Simulation summary

| Compound | Symmetry | Functional | Result |
|---|---|---|---|
| Ru2IrCuAl2 | #22 | HSE | average DOS within approximately ±0.2 eV of the Fermi level 0.557 states/eV per atom |
| Ti3WIn2 | #123 | GGA-PBEsol | lowest optical-branch frequency at the BZ center (negative for an imaginary mode) 90.61 1/cm; phonon-limited in-plane resistivity ρab at room temperature 58.70 micro-ohm cm; λep 0.334; electron mean free path at room temperature 3.931 nm |
| ordered Hf0.75Zr0.25O2 | #10 | r²SCAN | formation energy from the elements -3.74 eV atom⁻¹ |
| Al5NPAs3 | #8 | GW (G0W0 from HSE06) | calculated electronic band gap 1.68 eV |